Within r2SCAN shifted to the HSE06 gap with spin–orbit coupling, LiPbP3O9 [P-1] is found to have a refractive index at 589 nm at 54° to the c axis of 1.72, a refractive index at 589 nm in a direction 37° from the a axis of 1.74 and an index of refraction at 46° to the b-axis for a wavelength of 589 nm of 1.76.
Within r2SCAN+rVV10 shifted to the HSE06 gap, ZnIn2Te2S2 [P1] is found to have a refractive index at 589 nm in a direction 32° from the a axis of 2.99, an index of refraction at 55° to the b-axis for a wavelength of 589 nm of 3.00 and a refractive index at 589 nm at 32° to the c axis of 3.20.
inverse spinel MgFe2O4 [Imma] was studied in r2SCAN+U shifted to the HSE06 gap, where its a-axis refractive index at 589 nm equals 2.19, its refractive index along the b axis at 589 nm equals 2.18 and its refractive index along the c axis at 589 nm equals 2.24. Measurements on MgFe2O4 (magnesioferrite, Fd-3m) find a refractive index of 2.38 (approximate, artificial). Measurements on MgFe2O4 (spinel, Fd-3m) find a refractive index of 2.35 (at 589 nm).
Within r2SCAN shifted to the HSE06 gap, Sr3BiV3O12 [C2/m] is found to have a refractive index at 589 nm in a direction 11° from the a axis of 2.11, a refractive index along the b axis at 589 nm of 2.14 and a refractive index at 589 nm at 38° to the c axis of 2.15.
Within r2SCAN shifted to the HSE06 gap, SrEu(OH)2I2 [Cm] is found to have a refractive index at 589 nm at 7° to the c axis of 1.83, a refractive index along the b axis at 589 nm of 1.84 and a refractive index at 589 nm nearly normal to the bc plane of 1.86.
PaMnH6 [R-3m] was studied in r2SCAN shifted to the HSE06 gap, where its refractive index for 589 nm light polarised normal to the c axis equals 4.77 and its refractive index along the c axis at 589 nm equals 4.82.
C9H10ClN3O5Ru [P-1] was studied in r2SCAN+rVV10 shifted to the HSE06 gap, where its refractive index at 589 nm at 31° to the c axis equals 1.76, its refractive index at 589 nm in a direction 33° from the a axis equals 1.88 and its index of refraction at 25° to the b-axis for a wavelength of 589 nm equals 2.06.
Within r2SCAN shifted to the HSE06 gap, BiCd2PaO6 [R3] is found to have a refractive index for 589 nm light polarised normal to the c axis of 2.24 and a refractive index along the c axis at 589 nm of 2.22.
Li2La2O2TeSe [P4mm] was studied in r2SCAN shifted to the HSE06 gap, where its refractive index for 589 nm light polarised normal to the c axis equals 2.48 and its refractive index along the c axis at 589 nm equals 2.40.
Within r2SCAN+rVV10 shifted to the HSE06 gap, ZnC2O4·4H2O [P3121] is found to have a refractive index for 589 nm light polarised normal to the c axis of 1.52 and a refractive index along the c axis at 589 nm of 1.53.
Within r2SCAN shifted to the HSE06 gap, KPb2CuF8 [P-1] is found to have an index of refraction at 33° to the b-axis for a wavelength of 589 nm of 0.57, a refractive index at 589 nm in a direction 45° from the a axis of 1.38 and a refractive index at 589 nm at 43° to the c axis of 1.69.
Within r2SCAN shifted to the HSE06 gap, Sm3SbO7 [Cmcm] is found to have an a-axis refractive index at 589 nm of 1.98, a refractive index along the b axis at 589 nm of 1.99 and a refractive index along the c axis at 589 nm of 1.98.
RbLaW2O8 [C2/m] was studied in r2SCAN shifted to the HSE06 gap, where its index of refraction at 589 nm almost perpendicular to the ab-plane equals 2.06, its refractive index along the b axis at 589 nm equals 2.06 and its refractive index at 589 nm in a direction 5° from the a axis equals 2.08.
orthorhombic CaZrO3 was studied in r2SCAN shifted to the HSE06 gap, where its a-axis refractive index at 589 nm equals 2.03, its refractive index along the b axis at 589 nm equals 2.01 and its refractive index along the c axis at 589 nm equals 2.03. When CaZrO3 (Pnma) is measured, the refractive index is 2.06 (orthorhombic perovskite, at 589 nm, greatest principal value) and the refractive index is 2.05 (orthorhombic perovskite, at 589 nm, least principal value).
Tl3HoSc2Te6 [C2/m] was studied in r2SCAN+rVV10 shifted to the HSE06 gap, where its index of refraction at 589 nm almost perpendicular to the ab-plane equals 3.82, its refractive index along the b axis at 589 nm equals 3.90 and its refractive index at 589 nm in a direction 3° from the a axis equals 3.90.
Ra2Al2O5 [Ima2] was studied in r2SCAN shifted to the HSE06 gap, where its a-axis refractive index at 589 nm equals 1.97, its refractive index along the b axis at 589 nm equals 1.94 and its refractive index along the c axis at 589 nm equals 1.93.
Within r2SCAN shifted to the HSE06 gap, KCaBO3 [C2/m] is found to have a refractive index at 589 nm at 43° to the c axis of 1.60, a refractive index along the b axis at 589 nm of 1.66 and a refractive index at 589 nm in a direction 31° from the a axis of 1.66.
anti-PbCl2-type Rb2S was studied in r2SCAN+rVV10 shifted to the HSE06 gap, where its a-axis refractive index at 589 nm equals 1.93, its refractive index along the b axis at 589 nm equals 1.93 and its refractive index along the c axis at 589 nm equals 1.95.
Li5BiSi2O8 [C2] was studied in r2SCAN shifted to the HSE06 gap with spin–orbit coupling, where its refractive index at 589 nm at 11° to the c axis equals 1.86, its refractive index at 589 nm in a direction 12° from the a axis equals 1.90 and its refractive index along the b axis at 589 nm equals 1.92.
Within r2SCAN shifted to the HSE06 gap with spin–orbit coupling, PbLa2F8 [C2/m] is found to have a refractive index at 589 nm in a direction 36° from the a axis of 1.70, a refractive index along the b axis at 589 nm of 1.73 and a refractive index at 589 nm at 13° to the c axis of 1.73.
Within r2SCAN+U shifted to the HSE06 gap, MgFeTi(PO4)3 [R3c] is found to have a refractive index for 589 nm light polarised normal to the c axis of 1.83 and a refractive index along the c axis at 589 nm of 1.82.
Cs2SnSb2S6 [P-3] was studied in r2SCAN+rVV10 shifted to the HSE06 gap, where its refractive index for 589 nm light polarised normal to the c axis equals 2.86 and its refractive index along the c axis at 589 nm equals 2.36.
EuLuAgTe3 [Cmcm] was studied in r2SCAN+rVV10 shifted to the HSE06 gap, where its a-axis refractive index at 589 nm equals 3.01, its refractive index along the b axis at 589 nm equals 3.10 and its refractive index along the c axis at 589 nm equals 3.06.
Within r2SCAN shifted to the HSE06 gap, RhSi3P3 [P21] is found to have a refractive index at 589 nm nearly normal to the bc plane of 4.52, a refractive index along the b axis at 589 nm of 4.65 and a refractive index at 589 nm at 10° to the c axis of 4.80.